Simulation summary

formula	case	theory	remark	result
amorphous Al2O3 with 7.2 OH per nm²	reaction O-H* + MoCl5 → O-MoCl4* + HCl at a full inhibitor layer of ethanol (bound by EtOH + OH* → C2H5O* + H2O; 5.4 per nm²), less one molecule per cell,, 1.11 nm² cell	optB88-vdW//r2SCAN+rVV10	not checked against measurements; one patch of a glass that a learned potential made; the slab has a lower form	ΔE_rxn (separated reactants → separated products) -0.67 eV
reaction SiH2* → SiH* + H* on Si-terminated ZrSi2(021) (axes c < a < b)	-	RPBE//rev-vdW-DF2	not checked against measurements	energy of reaction with all species adsorbed separately -0.48 eV